First-principles data

Task: estimate the MS2 result for orthorhombic LaPt2GeGa [Pmm2, #25] (lattice fixed to that of LaPt2GeSi).
Answer: DOS within ~0.2 eV of E_F 0.528 states/eV per atom

Q: What does PBEsol give for monoclinic CrMnO4 [P21/m, #11] (uniaxial strain ∥ [001]: -0.8%)?
A: The a-axis length is 4.657 Å, the lattice constant b is 2.873 Å, the length of lattice vector c is 9.044 Å, the calculated density is 4.693 g/cm^3, the mean nearest-neighbour distance is 1.878 Å and the distance from oxygen to the closest atom in its first coordination shell is 1.868 Å.

Q: What does PBE give for tetragonal LaAlO3 [I4/mcm, #140] (remark: without LO-TO splitting)?
A: The maximum zone-center phonon frequency (no LO-TO splitting) is 730 cm⁻¹.

Q: What does PET-MAD-S 1.6 (machine-learned potential) give for Pt6InSb [P4/mmm] (remark: without LO-TO splitting)?
A: The maximum zone-center phonon frequency (no LO-TO splitting) is 165 cm⁻¹.